Computed values

| Crystal | Space group | Case | Method | Magnetic moment [μB/atom] |
|---|---|---|---|---|
| V2MoSe2Te4 | P3m1 | - | rev-vdW-DF2 | 0.18 |
| LaY2Co4Sn2 | C2/m | - | r2SCAN | 0.45 |
| MnIr3Al2 | P-3m1 | 15 GPa | r2SCAN | 0.69 |
| RuCo3Ni3 | R3m | +2.25% biaxial strain in the (0001) plane | mTASK | 1.33 |